Computed values

Crystal	System	Theory	Remark	Minimum segregation energy over all sites, relative to a substitutional site in bulk Rh (negative if bound) [eV]
F in fcc Rh at the Σ = 11 symmetric tilt boundary, GB plane (113), rotation axis [1-10]	solute coverage of one atom per 0.84 nm²	DFT (r2SCAN)	this method missed its lab check	-0.81